First-principles data

| Crystal | Space group | System | Functional | Remark | Result |
|---|---|---|---|---|---|
| ordered Bi3Sb1.5As0.5 | No. 160 | - | HSE06+D3 | - | mass density 9.25 g/cm^3 |
| Sr21La6O26 | No. 139 | - | r2SCAN, for the best-conducting or the mean polarisation | - | ħω_p of the lowest plasmon (most conductive polarisation or polarisation average) 1.70 eV |
| Ag4SO4 | No. 121 | - | r²SCAN | - | bulk elastic modulus 71 GPa |
| NdAc3Be4O10 | No. 1 | (101) surface | r²SCAN | - | surface energy per unit area 1.22 J/m^2 |
| KSc2InS4 | No. 10 | - | r²SCAN | - | net spin moment 0.00 μB/atom |
| Cd4SbP3 | Pc | (102) surface | r2SCAN+rVV10 | may be polar | surface energy per unit area 0.73 J/m^2 |
| Os5Al3 | No. 123 | - | r²SCAN | - | mass density 15.75 g/cm^3; decomposition energy (negative if stable) 109 meV/atom; cohesive energy E_c 6.67 eV per atom; total DOS at the Fermi energy 0.61 per eV per atom |
| RuP4 | P41212 | temperature: 600, bands: hse06, carriers: holes, doping: 19 | strained cells' stresses (r2SCAN) | - | AMSET input longitudinal modulus 308 GPa |
| LiCuSe | No. 216 | - | r²SCAN | - | mass density 5.08 g/cm^3; decomposition energy (negative if stable) 49 meV/atom; cohesive energy E_c 3.41 eV per atom |
| CaAl2C2 | No. 194 | - | r2SCAN with the gap of HSE06, with independent particles | - | film k at 193 nm 1.72; n_film(193 nm) 2.98 |
| Hf2TiO6 | Pca21 | - | r2SCANh | - | average volume per atom 10.9 Å^3/atom |
| Ba4AgAs | No. 166 | - | r2SCAN+rVV10 | - | shear modulus 6 GPa; Young's modulus of elasticity 16 GPa |
| ScReC2 | No. 194 | - | r²SCAN | - | mass density 9.90 g/cm^3; decomposition energy (negative if stable) 1 meV/atom; cohesive energy E_c 7.15 eV per atom; total DOS at the Fermi energy 0.05 per eV per atom |
| Y2Ti3O9 | Pnma | - | TASK | - | theoretical band gap E_g 3.12 eV |
| Mg3Au4Zn | P4/mmm | - | G₀W₀@r2SCAN | - | τ_e at 2 eV (G₀W₀) 12.9 fs; electron λ_inel (2 eV, G₀W₀) 16.8 nm; electron λ_inel (5 eV, G₀W₀) 3.9 nm; G0W0 hole lifetime at 2 eV 13.0 fs; hot-hole inelastic mean free path λ_h at 2 eV from one-shot GW 13.9 nm |
| MnAl4P4Se | No. 160 | - | HSE06 | - | site magnetic moment (max.) 4.28 Bohr magnetons; saturation magnetisation μ_0M_s 0.00 T; min(E_non-FM) − E_FM -74 meV per magnetic atom |